DFT results

According to DFT-r2SCAN, the cubic HfO$_{6}$Ra$_{2}$Ti(210) surface (Fm$\bar{3}$m) has a surface formation energy of 1.0 J m⁻². At the DFT-r2SCAN level, the (103) surface of TiW3 (Immm) shows a surface formation energy of 3.4 J m⁻². According to DFT-r2SCAN, the hexagonal C$_{3}$Ti$_{4}$Zn(0001) surface (P6$_{3}$/mmc) has a surface formation energy of 1.8 J m⁻². According to DFT-PBEsol, the NiAs-type ScTe(20$\bar{2}$1) surface (P6$_{3}$/mmc) has a surface formation energy of 0.8 J m⁻². At the DFT-r2SCAN level, the orthorhombic MoN$_{4}$V$_{3}$(111) surface (Fmm2) shows a surface formation energy of 2.9 J m⁻². At the DFT-r2SCAN level, the (110) surface of BaY2Au2ZnSb4 (I-42d) shows a surface formation energy of 0.6 J m⁻². At the DFT-r2SCAN level, the (21-34) surface of MgGeSe2 (R-3m) (remark: perhaps lowered by a distortion) shows a surface formation energy of 0.3 J m⁻². According to DFT-r2SCAN, the (112) surface of CaCu4Si3 (P4/mmm) has a surface formation energy of 1.2 J m⁻². According to DFT-PBEsol, the tetragonal Ag$_{3}$CdPd$_{4}$(112) surface (I4/mmm) has a surface formation energy of 1.5 J m⁻². According to DFT-r2SCAN, the (21-30) surface of ZrTi2 (P6/mmm) has a surface formation energy of 2.0 J m⁻². According to DFT-PBEsol, the orthorhombic RuYZr(102) surface (Pnma) has a surface formation energy of 1.5 J m⁻². At the DFT-r2SCAN level, the rhombohedral PPbSSb(10$\bar{1}$7) surface (R3m) shows a surface formation energy of 0.3 J m⁻². At the r2SCAN+rVV10 level, the rhombohedral Se$_{9}$Te$_{3}$(01$\bar{1}$2) surface (R3) shows a surface formation energy of 0.2 J m⁻². According to r2SCAN+rVV10, the tetragonal Ba$_{6}$Bi$_{3}$F$_{8}$Sr(105) surface (P4mm) has a surface formation energy of 0.6 J m⁻². At the DFT-r2SCAN level, the rhombohedral GeSe(01$\bar{1}$5) surface (R3m) shows a surface formation energy of 0.2 J m⁻². According to DFT-r2SCAN, the cubic Co$_{7}$Pt(331) surface (Fm$\bar{3}$m) has a surface formation energy of 2.4 J m⁻². According to DFT-r2SCAN, the tetragonal P$_{4}$Ru(100) surface (P4$_{1}$2$_{1}$2) has a surface formation energy of 1.4 J m⁻². According to r2SCAN+rVV10, the monoclinic AgP$_{3}$Si$_{2}$(11$\bar{1}$) surface (Cc) (remark: may be polar) has a surface formation energy of 0.9 J m⁻². According to DFT-r2SCAN, the trigonal F$_{4}$Ga$_{2}$O(10$\bar{1}$1) surface (P$\bar{3}$c1) has a surface formation energy of 0.9 J m⁻². At the DFT-r2SCAN level, the rhombohedral C$_{5}$LiO$_{2}$Ti$_{6}$(0001) surface (R$\bar{3}$m) shows a surface formation energy of 1.0 J m⁻². At the DFT-r2SCAN level, the rhombohedral AsSn$_{4}$(01$\bar{1}$2) surface (R$\bar{3}$m) (remark: perhaps lowered by a distortion) shows a surface formation energy of 0.4 J m⁻². According to DFT-r2SCAN, the (11-1) surface of NaCuSiS3 (Cc) has a surface formation energy of 0.4 J m⁻². At the r2SCAN+rVV10 level, the (112) surface of Ag3GeS4 (I-42m) (remark: perhaps lowered by a distortion) shows a surface formation energy of 0.5 J m⁻². According to r2SCAN+rVV10, the tetragonal BeSb$_{2}$Si(102) surface (I$\bar{4}$2d) has a surface formation energy of 1.0 J m⁻².